Relaxed structures from a DFT study of Mo at the coincidence interface of Rh(111) with N-terminated TiN(111)

They can include metastable forms and reference structures, such as a clean host or a free molecule. Learned potentials proposed many of the starting structures, and made any amorphous part.

A periodic cell (MoN52Rh95Ti39), relaxed in r2SCAN with the first 42 atoms held:
187
Lattice="10.7495 0 0 -5.3747 9.3093 0 -5.3747 3.1031 21.6533" pbc="T T T"
Ti 5.374 3.112 17.783
Ti -2.484 3.81 17.783
Ti 0.38 4.551 17.793
Ti 3.301 5.223 17.793
Ti -4.519 5.936 17.786
Ti -1.626 6.723 17.834
Ti 1.259 7.416 17.793
Ti -6.606 8.067 17.834
Ti -0.823 9.596 17.786
Ti -8.7 10.267 17.783
Ti -5.842 10.967 17.786
Ti -2.952 11.709 17.834
Ti -3.728 8.833 17.927
N 0.761 2.892 18.72
N 3.7 3.566 18.724
N -1.254 5.034 18.724
N 1.647 5.73 18.673
N -6.202 6.382 18.72
N -0.368 7.916 18.72
N 2.494 8.59 18.724
N -3.282 7.118 18.843
N -5.437 9.304 18.843
N -2.466 10.077 18.843
N -4.146 4.289 18.853
N 0.416 10.743 18.853
N -7.455 11.467 18.853
Rh -2.357 3.338 20.601
Rh 0.396 3.372 20.629
Rh 3.08 3.438 20.626
Rh -5.03 3.458 20.601
Rh -1.055 5.634 20.626
Rh -6.436 5.826 20.629
Rh -3.788 5.757 20.551
Rh -2.447 7.959 20.623
Rh 0.23 7.992 20.629
Rh -7.835 8.117 20.626
Rh -5.126 8.16 20.623
Rh -1.035 10.319 20.551
Rh -9.172 10.393 20.601
Rh -6.362 10.422 20.551
Rh -3.612 10.38 20.623
Rh 1.647 5.73 20.652
Rh 2.974 1.827 1.137
Rh 0.288 1.859 1.137
Rh 1.609 4.162 1.133
Rh -2.399 6.531 1.136
Rh 0.307 6.546 1.132
Rh 3.022 6.481 1.132
Rh 5.677 6.488 1.136
Rh -1.027 8.842 1.137
Rh 4.362 8.831 1.136
Rh 5.684 1.846 1.159
Rh 8.367 1.857 1.16
Rh 4.32 4.14 1.155
Rh -1.066 4.209 1.154
Rh 7.015 4.175 1.159
Rh -3.729 8.834 1.169
Rh 1.686 8.84 1.154
Rh -1.041 1.07 3.336
Rh 1.645 1.075 3.325
Rh 4.329 1.079 3.336
Rh 7.022 1.071 3.345
Rh -2.381 3.407 3.344
Rh 0.306 3.406 3.326
Rh 2.984 3.406 3.34
Rh 5.673 3.405 3.344
Rh -3.723 5.734 3.336
Rh -1.035 5.735 3.34
Rh 1.647 5.731 3.332
Rh 4.331 5.732 3.326
Rh -5.07 8.056 3.325
Rh -2.384 8.06 3.325
Rh 0.304 8.053 3.326
Rh 2.991 8.05 3.34
Rh -1.042 2.619 5.527
Rh 1.64 2.607 5.508
Rh 4.333 2.627 5.543
Rh 7.021 2.627 5.539
Rh -2.385 4.954 5.543
Rh 0.299 4.95 5.522
Rh 2.995 4.953 5.522
Rh 5.684 4.957 5.527
Rh -3.724 7.284 5.54
Rh -1.055 7.296 5.507
Rh 1.645 7.286 5.522
Rh 4.353 7.287 5.507
Rh -5.072 9.604 5.539
Rh -2.389 9.611 5.539
Rh 0.297 9.614 5.528
Rh 2.99 9.61 5.544
Rh 0.321 1.828 7.728
Rh 8.367 1.809 7.74
Rh 2.985 1.875 7.729
Rh 5.64 1.872 7.739
Rh -1.024 4.142 7.709
Rh -3.693 4.203 7.739
Rh 1.656 4.201 7.726
Rh 4.356 4.215 7.708
Rh -2.363 6.5 7.73
Rh 0.314 6.488 7.726
Rh 2.967 6.506 7.727
Rh 5.689 6.534 7.728
Rh -3.728 8.833 7.714
Rh -1.07 8.83 7.727
Rh 1.605 8.836 7.71
Rh 4.317 8.818 7.73
Mo 1.647 5.731 9.838
Rh -2.331 3.302 9.897
Rh 0.388 3.358 9.9
Rh 3.059 3.498 9.895
Rh 5.738 3.501 9.895
Rh -0.993 5.624 9.896
Rh 4.331 5.827 9.901
Rh -2.423 8.004 9.916
Rh 0.219 8.006 9.901
Rh -5.103 8.12 9.916
Rh 2.873 8.07 9.897
Rh -3.663 10.381 9.916
Rh 1.529 10.391 9.899
Rh -3.67 5.706 9.987
Rh -6.468 10.348 9.982
Rh -1.051 10.448 9.981
N -2.017 2.154 11.677
N -4.174 4.346 11.677
N -3.312 7.171 11.664
N -5.377 9.304 11.665
N -2.496 10.026 11.664
N 0.383 10.693 11.678
N 0.8 2.869 11.802
N 3.662 3.544 11.808
N -1.255 5.079 11.808
N 1.646 5.73 11.821
N 4.547 6.429 11.803
N -0.408 7.895 11.803
N 2.533 8.57 11.809
Ti 7.022 2.628 12.589
Ti 4.116 1.863 12.739
Ti -0.85 3.393 12.688
Ti 2.036 4.03 12.738
Ti 4.92 4.738 12.687
Ti -2.937 5.524 12.742
Ti -0.021 6.244 12.739
Ti 2.923 6.919 12.739
Ti -4.971 7.652 12.74
Ti -2.085 8.348 12.74
Ti 0.868 9.063 12.688
Ti -6.99 9.804 12.741
Ti -4.131 10.5 12.738
N 5.375 3.102 14.021
N -2.495 3.816 14.021
N 2.06 10.275 14.022
N 2.469 2.378 14.067
N 0.403 4.537 14.085
N 3.301 5.25 14.085
N -4.55 5.977 14.056
N -1.668 6.694 14.067
N 1.235 7.403 14.085
N -6.61 8.119 14.068
N -3.728 8.833 14.06
N -0.843 9.551 14.056
N -5.791 10.973 14.057
Ti -4.146 4.281 15.233
Ti 0.424 10.748 15.233
Ti -7.462 11.473 15.233
Ti 0.796 2.847 15.265
Ti 3.719 3.555 15.26
Ti -1.272 5.024 15.26
Ti 1.646 5.73 15.262
Ti -6.181 6.434 15.264
Ti -3.306 7.179 15.289
Ti -0.425 7.909 15.264
Ti 2.494 8.612 15.26
Ti -5.371 9.294 15.289
Ti -2.506 10.027 15.289
N 2.058 4.055 16.435
N -0.01 6.212 16.435
N 2.892 6.924 16.435
N -3.728 2.627 16.46
N -0.847 3.34 16.454
N 4.963 4.766 16.454
N -2.907 5.484 16.466
N -4.96 7.644 16.5
N -2.082 8.361 16.5
N 0.823 9.085 16.453
N -7.04 9.797 16.465
N -4.143 10.494 16.499
N -1.238 11.219 16.466

A periodic cell (MoN52Rh95Ti39), relaxed in r2SCAN with the first 42 atoms held:
187
Lattice="10.7495 0 0 -5.3747 9.3093 0 -5.3747 3.1031 21.6533" pbc="T T T"
Ti 5.374 3.112 17.783
Ti -2.484 3.81 17.783
Ti 0.38 4.551 17.793
Ti 3.301 5.223 17.793
Ti -4.519 5.936 17.786
Ti -1.626 6.723 17.834
Ti 1.259 7.416 17.793
Ti -6.606 8.067 17.834
Ti -0.823 9.596 17.786
Ti -8.7 10.267 17.783
Ti -5.842 10.967 17.786
Ti -2.952 11.709 17.834
Ti -3.728 8.833 17.927
N 0.761 2.892 18.72
N 3.7 3.566 18.724
N -1.254 5.034 18.724
N 1.647 5.73 18.673
N -6.202 6.382 18.72
N -0.368 7.916 18.72
N 2.494 8.59 18.724
N -3.282 7.118 18.843
N -5.437 9.304 18.843
N -2.466 10.077 18.843
N -4.146 4.289 18.853
N 0.416 10.743 18.853
N -7.455 11.467 18.853
Rh -2.357 3.338 20.601
Rh 0.396 3.372 20.629
Rh 3.08 3.438 20.626
Rh -5.03 3.458 20.601
Rh -1.055 5.634 20.626
Rh -6.436 5.826 20.629
Rh -3.788 5.757 20.551
Rh -2.447 7.959 20.623
Rh 0.23 7.992 20.629
Rh -7.835 8.117 20.626
Rh -5.126 8.16 20.623
Rh -1.035 10.319 20.551
Rh -9.172 10.393 20.601
Rh -6.362 10.422 20.551
Rh -3.612 10.38 20.623
Rh 1.647 5.73 20.652
Rh 2.967 1.829 1.141
Rh 0.281 1.859 1.135
Rh 1.603 4.165 1.131
Rh -2.406 6.531 1.135
Rh 3.015 6.484 1.134
Rh 5.669 6.492 1.138
Rh 0.301 6.551 1.132
Rh -1.034 8.846 1.136
Rh 4.355 8.833 1.139
Rh 5.677 1.847 1.157
Rh 8.361 1.857 1.16
Rh 4.31 4.143 1.153
Rh -1.074 4.212 1.151
Rh 7.008 4.179 1.156
Rh -3.737 8.838 1.156
Rh 1.679 8.841 1.155
Rh -1.051 1.077 3.338
Rh 1.633 1.081 3.331
Rh 4.314 1.083 3.337
Rh 7.007 1.076 3.348
Rh -2.395 3.412 3.344
Rh 0.282 3.415 3.306
Rh 2.969 3.408 3.342
Rh 5.669 3.415 3.321
Rh -3.736 5.74 3.334
Rh -1.051 5.741 3.337
Rh 1.633 5.732 3.333
Rh 4.319 5.735 3.33
Rh -5.08 8.062 3.33
Rh -2.396 8.056 3.308
Rh 0.288 8.058 3.329
Rh 2.981 8.054 3.343
Rh -1.061 2.627 5.527
Rh 1.629 2.624 5.535
Rh 4.309 2.626 5.546
Rh 6.998 2.632 5.539
Rh -2.407 4.957 5.542
Rh 0.279 4.951 5.521
Rh 2.975 4.957 5.523
Rh 5.668 4.956 5.525
Rh -3.741 7.291 5.536
Rh -1.064 7.295 5.528
Rh 1.623 7.29 5.527
Rh 4.326 7.284 5.535
Rh -5.091 9.614 5.536
Rh -2.406 9.632 5.548
Rh 0.281 9.622 5.524
Rh 2.971 9.623 5.544
Rh 0.308 1.834 7.725
Rh 8.332 1.814 7.739
Rh 5.6 1.876 7.74
Rh -1.038 4.152 7.709
Rh 1.646 4.164 7.711
Rh 4.311 4.204 7.708
Rh 7.027 4.197 7.733
Rh -2.391 6.511 7.723
Rh 0.28 6.504 7.706
Rh 2.962 6.517 7.706
Rh 5.671 6.539 7.727
Rh 1.581 8.838 7.716
Rh 4.301 8.836 7.727
Rh -3.74 8.861 7.703
Rh -1.097 8.856 7.722
Mo 2.967 1.872 7.772
Rh -2.37 3.307 9.886
Rh 0.346 3.354 9.9
Rh 3.031 3.501 9.885
Rh 5.707 3.51 9.899
Rh -1.044 5.641 9.882
Rh 1.623 5.744 9.864
Rh 4.328 5.842 9.89
Rh -2.455 8.004 9.926
Rh 0.192 8.022 9.891
Rh -5.13 8.134 9.917
Rh 2.875 8.102 9.883
Rh -3.712 10.381 9.896
Rh -1.125 10.418 9.915
Rh 1.465 10.396 9.932
Rh -3.694 5.712 9.953
Rh -6.504 10.363 9.964
N -2.007 2.152 11.678
N -4.165 4.337 11.685
N -3.304 7.174 11.671
N -5.364 9.302 11.682
N -2.487 10.03 11.666
N 0.423 10.706 11.726
N 0.811 2.861 11.793
N 3.674 3.529 11.8
N -1.246 5.079 11.797
N 1.654 5.725 11.846
N 4.553 6.424 11.797
N -0.394 7.899 11.801
N 2.542 8.57 11.803
Ti 7.045 2.631 12.612
Ti 4.136 1.858 12.726
Ti -0.835 3.394 12.684
Ti 2.045 4.038 12.733
Ti 4.927 4.734 12.679
Ti -2.927 5.527 12.731
Ti 0 6.237 12.724
Ti 2.916 6.908 12.727
Ti -4.965 7.648 12.737
Ti -2.07 8.35 12.735
Ti 0.884 9.063 12.694
Ti -6.978 9.8 12.737
Ti -4.12 10.501 12.75
N 5.383 3.101 14.029
N -2.486 3.816 14.024
N 2.074 10.272 14.035
N 2.477 2.375 14.071
N 0.408 4.534 14.084
N 3.311 5.246 14.084
N -4.543 5.974 14.055
N -1.662 6.694 14.066
N 1.243 7.404 14.088
N -6.602 8.118 14.07
N -3.72 8.831 14.062
N -0.835 9.549 14.059
N -5.782 10.972 14.058
Ti -4.139 4.283 15.234
Ti 0.431 10.746 15.239
Ti -7.45 11.471 15.235
Ti 0.803 2.847 15.265
Ti 3.724 3.551 15.257
Ti -1.268 5.024 15.258
Ti 1.652 5.726 15.26
Ti -6.178 6.432 15.262
Ti -3.305 7.179 15.29
Ti -0.418 7.903 15.263
Ti 2.503 8.61 15.262
Ti -5.363 9.294 15.293
Ti -2.498 10.023 15.291
N 2.062 4.054 16.435
N -0.006 6.211 16.435
N 2.896 6.923 16.435
N -3.724 2.627 16.461
N -0.843 3.34 16.454
N 4.968 4.766 16.453
N -2.903 5.483 16.466
N -4.957 7.643 16.501
N -2.078 8.359 16.498
N 0.827 9.082 16.453
N -7.036 9.796 16.467
N -4.138 10.493 16.5
N -1.234 11.219 16.467

A periodic cell (MoN52Rh95Ti39), relaxed in r2SCAN with the first 42 atoms held:
187
Lattice="10.7495 0 0 -5.3747 9.3093 0 -5.3747 3.1031 21.6533" pbc="T T T"
Ti 5.374 3.112 17.783
Ti -2.484 3.81 17.783
Ti 0.38 4.551 17.793
Ti 3.301 5.223 17.793
Ti -4.519 5.936 17.786
Ti -1.626 6.723 17.834
Ti 1.259 7.416 17.793
Ti -6.606 8.067 17.834
Ti -0.823 9.596 17.786
Ti -8.7 10.267 17.783
Ti -5.842 10.967 17.786
Ti -2.952 11.709 17.834
Ti -3.728 8.833 17.927
N 0.761 2.892 18.72
N 3.7 3.566 18.724
N -1.254 5.034 18.724
N 1.647 5.73 18.673
N -6.202 6.382 18.72
N -0.368 7.916 18.72
N 2.494 8.59 18.724
N -3.282 7.118 18.843
N -5.437 9.304 18.843
N -2.466 10.077 18.843
N -4.146 4.289 18.853
N 0.416 10.743 18.853
N -7.455 11.467 18.853
Rh -2.357 3.338 20.601
Rh 0.396 3.372 20.629
Rh 3.08 3.438 20.626
Rh -5.03 3.458 20.601
Rh -1.055 5.634 20.626
Rh -6.436 5.826 20.629
Rh -3.788 5.757 20.551
Rh -2.447 7.959 20.623
Rh 0.23 7.992 20.629
Rh -7.835 8.117 20.626
Rh -5.126 8.16 20.623
Rh -1.035 10.319 20.551
Rh -9.172 10.393 20.601
Rh -6.362 10.422 20.551
Rh -3.612 10.38 20.623
Rh 1.647 5.73 20.652
Rh 2.977 1.833 1.134
Rh 0.289 1.865 1.135
Rh 1.613 4.17 1.135
Rh -2.398 6.539 1.135
Rh 3.025 6.488 1.133
Rh 5.679 6.495 1.138
Rh 0.309 6.555 1.13
Rh -1.025 8.849 1.143
Rh 4.365 8.835 1.139
Rh 5.684 1.854 1.156
Rh 8.371 1.865 1.156
Rh 4.321 4.148 1.156
Rh -1.063 4.213 1.15
Rh 7.014 4.182 1.16
Rh -3.726 8.838 1.157
Rh 1.689 8.845 1.154
Rh -1.037 1.084 3.334
Rh 1.638 1.093 3.306
Rh 4.332 1.089 3.336
Rh 7.034 1.088 3.326
Rh -2.377 3.419 3.343
Rh 0.308 3.418 3.327
Rh 2.985 3.414 3.343
Rh 5.677 3.416 3.346
Rh -3.716 5.749 3.337
Rh -1.032 5.739 3.316
Rh 1.648 5.745 3.333
Rh 4.335 5.745 3.33
Rh -5.064 8.072 3.331
Rh -2.378 8.073 3.331
Rh 0.306 8.067 3.332
Rh 2.996 8.065 3.344
Rh -1.041 2.639 5.529
Rh 1.647 2.635 5.53
Rh 4.343 2.644 5.536
Rh 7.028 2.642 5.538
Rh -2.38 4.975 5.538
Rh 0.301 4.97 5.522
Rh 2.998 4.968 5.528
Rh 5.696 4.969 5.53
Rh -3.72 7.301 5.534
Rh -1.036 7.317 5.542
Rh 1.652 7.307 5.522
Rh 4.346 7.303 5.536
Rh -5.064 9.627 5.535
Rh -2.371 9.624 5.541
Rh 0.296 9.63 5.537
Rh 2.995 9.633 5.541
Rh 0.325 1.845 7.725
Rh 8.361 1.833 7.737
Rh 3.008 1.867 7.72
Rh 5.648 1.885 7.733
Rh -3.685 4.225 7.739
Rh -1.01 4.178 7.711
Rh 1.661 4.204 7.706
Rh 4.357 4.234 7.711
Rh -2.348 6.548 7.725
Rh 0.303 6.54 7.706
Rh 2.989 6.534 7.707
Rh -5.044 6.556 7.728
Rh 4.329 8.846 7.729
Rh -3.697 8.855 7.701
Rh 1.598 8.853 7.718
Mo -1.045 8.86 7.764
Rh -2.33 3.335 9.887
Rh 0.384 3.368 9.887
Rh 3.073 3.487 9.883
Rh 5.75 3.549 9.905
Rh -1.01 5.659 9.895
Rh 1.663 5.745 9.864
Rh 4.356 5.85 9.887
Rh 0.239 8.038 9.896
Rh -2.409 8.059 9.87
Rh 2.911 8.109 9.887
Rh -5.092 8.152 9.918
Rh -3.665 10.407 9.925
Rh 1.527 10.425 9.92
Rh -1.058 10.468 9.923
Rh -3.656 5.772 9.975
Rh -6.471 10.374 9.954
N -2.022 2.149 11.678
N -4.181 4.323 11.699
N -3.326 7.144 11.702
N -5.378 9.291 11.677
N -2.499 10.014 11.666
N 0.382 10.691 11.692
N 0.797 2.864 11.79
N 3.661 3.53 11.8
N -1.261 5.07 11.797
N 1.64 5.726 11.844
N 4.539 6.413 11.803
N -0.424 7.896 11.791
N 2.526 8.563 11.801
Ti 7.02 2.616 12.601
Ti 4.112 1.854 12.75
Ti -0.851 3.385 12.685
Ti 2.031 4.039 12.722
Ti 4.911 4.724 12.691
Ti -2.945 5.509 12.742
Ti -0.018 6.233 12.72
Ti 2.905 6.905 12.728
Ti -4.978 7.635 12.736
Ti -2.095 8.338 12.739
Ti 0.861 9.056 12.689
Ti -6.992 9.796 12.73
Ti -4.135 10.495 12.735
N 5.371 3.092 14.028
N -2.497 3.808 14.026
N 2.058 10.268 14.025
N 2.465 2.369 14.067
N 0.398 4.53 14.083
N 3.299 5.241 14.087
N -4.556 5.968 14.066
N -1.673 6.686 14.07
N 1.23 7.4 14.083
N -6.614 8.113 14.071
N -3.733 8.826 14.063
N -0.848 9.541 14.058
N -5.794 10.967 14.055
Ti -4.151 4.271 15.237
Ti 0.419 10.74 15.235
Ti -7.462 11.465 15.234
Ti 0.798 2.842 15.26
Ti 3.712 3.548 15.261
Ti -1.275 5.019 15.26
Ti 1.642 5.725 15.259
Ti -6.189 6.429 15.265
Ti -3.313 7.172 15.294
Ti -0.427 7.902 15.261
Ti 2.491 8.608 15.261
Ti -5.373 9.292 15.289
Ti -2.508 10.017 15.292
N 2.055 4.052 16.435
N -0.013 6.207 16.434
N 2.889 6.92 16.435
N -3.729 2.623 16.462
N -0.848 3.336 16.453
N 4.96 4.763 16.454
N -2.908 5.479 16.467
N -4.963 7.64 16.5
N -2.085 8.356 16.5
N 0.822 9.08 16.454
N -7.042 9.793 16.466
N -4.144 10.491 16.499
N -1.241 11.216 16.467

A slab (MoN52Rh96Ti39), relaxed in r2SCAN with the first 42 atoms held:
188
Lattice="10.7495 0 0 -5.3747 9.3093 0 0 0 32.72" pbc="T T F"
Ti 4.55 0.288 12.48
Ti 7.422 0.958 12.477
Ti -0.469 1.658 12.48
Ti 2.421 2.4 12.529
Ti 5.373 3.112 12.477
Ti 8.263 3.81 12.477
Ti 0.378 4.551 12.488
Ti 3.299 5.223 12.488
Ti 6.228 5.936 12.48
Ti -1.627 6.724 12.529
Ti 1.257 7.416 12.488
Ti 4.141 8.067 12.529
Ti -3.73 8.833 12.622
N 0.759 2.892 13.415
N 3.698 3.566 13.418
N -1.256 5.034 13.418
N 1.645 5.73 13.367
N 4.545 6.382 13.415
N -0.37 7.916 13.415
N 2.493 8.59 13.418
N 2.907 0.768 13.537
N 5.789 1.435 13.547
N 8.667 2.158 13.547
N 6.601 4.289 13.547
N -3.284 7.118 13.537
N 5.31 9.304 13.537
Rh 4.339 1.011 15.246
Rh 9.76 1.114 15.246
Rh 6.96 5.757 15.246
Rh 1.761 1.071 15.317
Rh 6.95 1.084 15.296
Rh 8.39 3.339 15.296
Rh 0.394 3.373 15.324
Rh 3.078 3.438 15.32
Rh 5.717 3.459 15.296
Rh -1.057 5.635 15.32
Rh 1.645 5.73 15.347
Rh 4.311 5.826 15.324
Rh -2.448 7.959 15.317
Rh 0.228 7.992 15.324
Rh 2.913 8.118 15.32
Rh 5.621 8.16 15.317
Mo -0.421 1.663 5.509
N -0.017 0.047 6.335
N 8.723 2.132 6.323
N 0.778 2.82 6.332
N 2.855 0.725 6.542
N 5.801 1.439 6.488
N 3.691 3.575 6.489
N 6.615 4.285 6.488
N -1.248 4.986 6.532
N 1.641 5.701 6.487
N 4.55 6.462 6.49
N -3.337 7.181 6.501
N -0.426 7.879 6.48
N 2.499 8.61 6.532
Ti 4.153 1.921 7.274
Ti 7.038 2.626 7.305
Ti 2.049 4.043 7.306
Ti 4.949 4.771 7.255
Ti -2.936 5.507 7.277
Ti 0.002 6.221 7.271
Ti 2.887 6.892 7.267
Ti 5.767 7.651 7.322
Ti -2.07 8.336 7.289
Ti 0.804 9.072 7.271
Ti 9.008 0.397 7.518
Ti 1.347 1.156 7.528
Ti -0.868 3.459 7.507
N 4.547 0.237 8.792
N 7.435 0.962 8.764
N -0.421 1.663 8.822
N 2.465 2.389 8.78
N 5.354 3.101 8.76
N 8.252 3.814 8.764
N 0.408 4.525 8.768
N 3.301 5.259 8.762
N 6.202 5.967 8.773
N -1.669 6.702 8.792
N 1.219 7.388 8.781
N 4.139 8.11 8.775
N -3.738 8.831 8.792
Ti 5.821 1.415 9.92
Ti 3.716 3.534 9.917
Ti 6.621 4.301 9.914
Ti -1.275 5.026 9.943
Ti 1.615 5.713 9.906
Ti 4.517 6.446 9.914
Ti -0.415 7.886 9.934
Ti 10.739 0.012 10.022
Ti 2.885 0.714 9.978
Ti 8.684 2.151 9.986
Ti 0.79 2.849 9.992
Ti -3.319 7.197 9.96
Ti 2.489 8.6 9.951
N 2.061 4.054 11.118
N 4.96 4.769 11.125
N -0.009 6.218 11.129
N 2.888 6.907 11.123
N 0.809 9.078 11.15
N 9.074 0.473 11.177
N 1.241 1.183 11.2
N 4.143 1.915 11.158
N 7.015 2.631 11.156
N -0.844 3.347 11.161
N -2.917 5.493 11.159
N 5.783 7.638 11.18
N -2.079 8.355 11.189
Rh 0.3 0.331 17.486
Rh 3.014 0.276 17.485
Rh 5.67 0.284 17.486
Rh 8.343 0.319 17.489
Rh -1.034 2.628 17.488
Rh 1.677 2.627 17.504
Rh 4.356 2.625 17.488
Rh 7.016 2.622 17.512
Rh -2.403 4.924 17.487
Rh 0.303 4.943 17.509
Rh 2.987 4.959 17.508
Rh 5.661 4.959 17.488
Rh -1.061 7.244 17.503
Rh -3.766 7.261 17.483
Rh 1.632 7.276 17.508
Rh 4.306 7.308 17.505
Rh 0.295 1.839 19.678
Rh 2.982 1.839 19.688
Rh 5.667 1.842 19.68
Rh 8.356 1.844 19.68
Rh -1.053 4.17 19.683
Rh 1.637 4.167 19.694
Rh 4.326 4.17 19.683
Rh 7.011 4.171 19.679
Rh -2.399 6.499 19.687
Rh 0.289 6.5 19.694
Rh 2.983 6.502 19.694
Rh 5.671 6.502 19.678
Rh -3.738 8.825 19.68
Rh -1.056 8.827 19.678
Rh 1.637 8.829 19.684
Rh 4.327 8.829 19.689
Rh 1.635 1.066 21.891
Rh 4.325 1.063 21.889
Rh 7.011 1.067 21.892
Rh 9.698 1.069 21.889
Rh 0.29 3.396 21.887
Rh 2.98 3.391 21.891
Rh 5.666 3.39 21.892
Rh 8.351 3.394 21.892
Rh -1.054 5.72 21.89
Rh 1.635 5.72 21.891
Rh 4.32 5.717 21.887
Rh 7.006 5.719 21.888
Rh -2.396 8.047 21.891
Rh 0.295 8.047 21.887
Rh 2.979 8.049 21.892
Rh 5.665 8.047 21.891
Rh 0.289 0.289 24.069
Rh 2.976 0.286 24.069
Rh 5.664 0.286 24.069
Rh 8.353 0.289 24.07
Rh -1.056 2.617 24.069
Rh 1.63 2.615 24.068
Rh 4.318 2.612 24.07
Rh 7.006 2.615 24.071
Rh -2.402 4.945 24.069
Rh 0.286 4.944 24.073
Rh 2.975 4.941 24.073
Rh 5.661 4.942 24.069
Rh -3.745 7.27 24.069
Rh -1.056 7.271 24.068
Rh 1.633 7.271 24.073
Rh 4.32 7.269 24.069
Rh 0.29 1.839 26.222
Rh 2.979 1.838 26.222
Rh 5.666 1.84 26.223
Rh 8.351 1.839 26.224
Rh -1.054 4.166 26.224
Rh 1.634 4.165 26.222
Rh 4.322 4.165 26.223
Rh 7.009 4.165 26.224
Rh -2.398 6.493 26.222
Rh 0.29 6.494 26.223
Rh 2.979 6.494 26.223
Rh 5.665 6.493 26.222
Rh -3.741 8.821 26.222
Rh -1.053 8.821 26.222
Rh 1.634 8.822 26.224
Rh 4.321 8.822 26.223
